Simulation summary

HMe-amd adsorbed on Ni(111), HMe-amd: N,N'-dimethylacetamidine / rev-vdW-DF2 / shortest bond from adsorbate N to surface Ni: 1.93 Å / shortest bond from adsorbate C to surface Ni: 1.94 Å / longest C-N bond length within the adsorbate: 1.50 Å / C-C bond length within the adsorbate: 1.52 Å